formula & symmetry & theory & remark & formation energy referenced to the R$\bar{3}$m phases of YCuO$_{2}$ and InCuO$_{2}$ [meV per atom] \\
\hline
Cu$_{3}$InY$_{2}$O$_{6}$ & C2/m, no. 12 & SOGGA & doubtful: it includes the strain energy of another functional's geometry & 24.19 \\
Y3InCu4O8 & R-3m & HSE06 & doubtful: it includes the strain energy of another functional's geometry & 19.56 \\